r2SCAN on HSE06 geometries run on diamond cubic silicon, nearest-neighbor Fe(i)–Ga(Si) pair, charge +1, spin 2, about Cs symmetry, nucleus: Ga with 4 Si at 2.34 to 2.49 Å and 1 Fe at 2.43 Å, part of the defect, 2.43 Å from the atom with the most spin (remark: the isotropic part lacks core polarization; in a test radical the isotropic part was over 25% off the all-electron value) finished: gallium-69 contact hyperfine constant = -12.7 MHz, axial hyperfine coupling constant b of ⁶⁹Ga (with A∥ = a + 2b) = -5.32 MHz
HSE06 ΔSCF on r2SCAN+rVV10 geometries run on α-cristobalite SiO2 (101) with silanol number αOH = 4.9 nm⁻² (single silanols), surface O atom (bonded to H and Si, and to Al of the adsorbate; donating an H bond to O; 0.1 Å below the adsorbate-free surface's top heavy atom) beside the adsorbed product of the step O-H* + AlCl3 → O-AlCl2* + HCl, coverage 0.61 per nm² (remark: its lab check passed, but had no case like this; the product may have lower forms) finished: O 1s core-level binding energy (CLBE, from the surface's pre-adsorption vacuum level, aligned to one measured peak) = 540.21 eV, O 1s relative binding energy (substrate line set to zero) = 2.26 eV
LDA on r2SCAN+rVV10 geometries run on short-circuited Mo(110)/Hf0.5Zr0.5O2(001)/Mo(110) capacitor with a polar Pca2_1 film, 8 cation planes thick, ordered alloy, bcc Mo strained to fit the film, abrupt single-domain model, polarization counted from cubic fluorite, with 1/2 H added for each outermost cation at its top interface, polarized toward the top interface (remark: not checked against measurements) finished: out-of-plane electric field Ez inside the film (negative if antiparallel to P) = 0.6 MV/cm
rev-vdW-DF2 run on cleavage of hydrogen from surface-bound SiHCH3, with SiCH3 and H both staying adsorbed, on tetragonal MoSi2(112) terminated by silicon (remark: this method missed its lab check) finished: ETS − EIS, with the adsorbed reactant as initial state = 0.63 eV
B2GP-PLYP-D3(BJ)//ωB97X-D3(BJ) run on gas-phase dissociative ionization e⁻ + AlCl2(NEt2) → AlCl2⁺ + NEt2 + 2 e⁻ (remark: not checked against measurements) finished: 0 K thermochemical threshold energy = 11.80 eV
r2SCAN+rVV10 run on gaseous triisopropylgallium (Ga(iPr)3), C atom (bonded to 3 H and C; one of 6 alike), isolated molecule finished: shortest C-H bond distance = 1.09 Å, longest C–H bond length = 1.10 Å, C-C bond distance = 1.53 Å
r2SCAN+rVV10 run on initially bare Al(111), after adsorbing 7.3 Cl per nm², removal of one surface atom as AlCl3(g), 0.83 nm² cell (remark: not checked against measurements; a rebuilt layer, which a real surface needn't reach; an upper bound) finished: E_rem, lowest value among the sites found, any ligands sourced from the surface = 1.35 eV
r2SCAN+rVV10 run on single Bi atom on freestanding pristine monolayer 1H-WS2 (remark: this method missed its lab check) finished: Eb at the lowest-energy site, relative to the free atom (positive = bound) = 0.28 eV, ΔETS for atom permeation, referenced to the gas-phase atom = 8.78 eV, ΔE at the most stable site vs. bulk Bi = 2.27 eV, energy change on moving one Bi atom from the bulk to the transition state for crossing the sheet = 11.33 eV
HSE run on monoclinic hafnia, point defect Cr(Hf), charge +2, spin 1, about C1 symmetry, nucleus: Hf with 7 O at 2.03 to 2.24 Å, 3.08 Å from the atom with the most spin (remark: hardly checked against measurements for such a metal; a lower, rearranged state exists; the isotropic part lacks core polarization) finished: ¹⁷⁷Hf Fermi contact hyperfine interaction = 18.3 MHz, ¹⁷⁷Hf anisotropic hyperfine parameter b (A∥ = a + 2b) = 1.08 MHz
binary-encounter-Bethe (BEB) theory on Hartree-Fock orbitals with an ωB97M-V threshold run on gaseous CF3OCH3, name: methyl trifluoromethyl ether (remark: not checked against measurements) finished: total ionization cross section at an incident electron energy of 15 eV = 0.167 Å², total ionization cross section at an incident electron energy of 20 eV = 0.900 Å², total ionization cross section at an incident electron energy of 30 eV = 3.25 Å², total ionization cross section at an incident electron energy of 50 eV = 6.10 Å², total ionization cross section at an incident electron energy of 70 eV = 7.34 Å², total ionization cross section at an incident electron energy of 100 eV = 7.90 Å²
rev-vdW-DF2//r2SCAN+rVV10 run on initially unpassivated NiAl(110) with hydrogen adsorbed to an areal density of 1.1 atoms/nm², reaction 1/2 H2(g) → H(surface), 0.92 nm² cell (remark: r2SCAN+rVV10 missed its lab check) finished: ΔEr averaged over coverage from 0 to this value = -0.29 eV
BEEF-vdW on rev-vdW-DF2 geometries run on bare W(110) substrate, ordered monolayer of the phosphonic acid C4H11O3P (R-PO(OH)2 → RPO3* + H2, R = butyl) (remark: not checked against measurements; a small difference, which magnifies errors) finished: incremental reaction energy per added molecule (3.54 → 4.04 nm⁻², negative if exothermic) = -3.5 eV, incremental reaction energy per added molecule (4.04 → 4.72 nm⁻², negative if exothermic) = -2.8 eV
LAK on r2SCAN geometries run on a-InGaZnO4 (cooling rate 3 K/ps), O atom (bonded to 1 In, 1 Ga and 1 Zn at 1.80 to 2.19 Å), defect-free, quenched sample 4 (remark: such values missed their lab check; a learned potential made the glass) finished: ¹⁷O quadrupolar coupling constant C_Q = -3.98 MHz
r2SCAN+rVV10 run on N at the S site of monolayer GeS in its puckered, phosphorene-type phase (free-standing) finished: stable charge state at midgap Fermi level = -1 e
r2SCAN+rVV10 run on AlN(0001) with every outermost Al atom capped, 75% by NH2 and 25% by NH3, tris(acetylacetonato)ruthenium adsorbed, 1.00 nm² cell (remark: crowded by its periodic images; the polar slab has an unscreened field) finished: change in the surface-normal dipole moment per cell on adsorption, positive if its positive end is on the vacuum side = 0.05 e Å, zero-point energy (ZPE) contribution to the adsorption energy = 0.03 eV, harmonic-limit adsorption entropy at 250 °C, 1 bar = -241 J/(mol K)
RPBE run on iridium (Fm-3m, No. 225), exchange of a solute Co atom with a neighboring Ir vacancy, 2.72 Å jump with fractional vector 0, 0.5, 0.5 (remark: not checked against measurements; the saddle point is unconfirmed) finished: migration barrier = 1.36 eV
r2SCAN+rVV10 run on amorphous Al2O3 surface with an OH density of 7.2 nm⁻², reaction GeCl4 → GeCl3* + Cl*, 1.11 nm² cell (remark: this method missed its lab check on barriers; a lower path may exist; includes a surface proton's move; one patch of a glass that a learned potential made; the saddle may be that of another motion; the slab has a lower form) finished: ETS − EIS, with the adsorbed state as initial state (IS) = 0.85 eV
PBEsol on r2SCAN+rVV10 geometries run on TiO2 in the rutile structure with Al on 2 of the Ti sites and 1 O site left vacant in 8 formula units, lowest arrangement found, (101) film strained 50% of the way to the lattice of SnO2, space group P1, the ideal rutile cell's axes (remark: not checked against measurements) finished: average Born effective charge of O along the a axis = -2.42 e, avg. O Born effective charge (BEC, bb component) = -2.44 e, mean oxygen Born dynamical charge along c = -3.01 e
r2SCAN+rVV10//rev-vdW-DF2 run on CH4* → CH3* + H* on Co/Si-terminated CoSi2(110) (remark: the same calculation in rev-vdW-DF2 missed its lab check) finished: ETS − EIS, with the adsorbed reactant as initial state = 0.97 eV, apparent activation barrier, referenced to the gas-phase reactant = 0.78 eV
a mean-field microkinetic model on optB88-vdW//rev-vdW-DF2 (worse than guessing on published processes) run on thermal ALD of CuAl2 on Al-terminated θ-CuAl2(001) from Cu(P(CH3)3)Cp, then Al(C2H5)3, doses: 10 Pa for 2 s then 100 Pa for 10 s, with 5 s purges (remark: this model missed its lab check; the precursor already loosens a ligand as it lands; the model has no sink for the precursor's carbon, so any that stays limits growth; saturation is unsure, as dense layers rebuild the surface; growth, with solid C favoured; the amount may depend on the film's assumed reach; the co-reactant alone keeps depositing its own metal; the cycles swing, perhaps falsely, and their mean is taken) finished: net Al GPC at 400 °C = 39 atoms/nm², net Cu GPC at 400 °C = 17 atoms/nm²
ωB97M-V/SMD//B3LYP-D4 run on intermediate in the aqueous cleavage of the Hf-N bond of Hf(NH2)3-NHHf(NH2)3 (a cluster model of a nitrogen-rich nitride of Hf) by HF with H3O⁺, 3 further explicit waters, etchant at 1 mol/L, its parts already together, a path on which the metal first binds the new group; at this point: with the bond whole and a new group other than water on the metal finished: Hf-N Wiberg bond order (bond to the leaving group) = 0.50, IAO partial charge of the central Hf = 1.67 e, IAO-derived partial atomic charge on the N being displaced = -0.93 e
r²SCAN run on an extra K atom in amorphous SiOCN with 11% H, charge +1, Fermi level at mid-gap, mean over cells' lowest sites (remark: not checked against measurements; the glass is a bond-switching model) finished: incorporation energy with respect to bulk K = -1.74 eV, E_sol (ref. free K atom) = -2.58 eV
scalar-relativistic r2SCAN run on isolated neutral Zn–Ba atom pair, lowest electronic state found, positive if the Ba end is positive finished: electric dipole moment at an internuclear distance of 0.3 Å = 0.71 D, electric dipole moment at an internuclear distance of 0.35 Å = 0.68 D, electric dipole moment at an internuclear distance of 0.4 Å = 0.40 D, electric dipole moment at an internuclear distance of 0.45 Å = -0.07 D, electric dipole moment at an internuclear distance of 0.5 Å = -1.20 D, electric dipole moment at an internuclear distance of 0.6 Å = 2.52 D
r2SCAN+rVV10 run on a free-standing (001) film of 5 cation layers cut from polar orthorhombic (Pca21) ZrO2, polar axis c, bare, faces named by its polarization as cut (remark: not checked against measurements; the film left that phase as it relaxed, and what it became depends on the search) finished: average bond length in cation layer 1 from the positive polar surface = 2.065 Å, average bond length in cation layer 2 from the positive polar surface = 2.127 Å, average bond length in cation layer 3 from the positive polar surface = 2.141 Å, average bond length in cation layer 4 from the positive polar surface = 2.143 Å, average bond length in cation layer 5 from the positive polar surface = 2.055 Å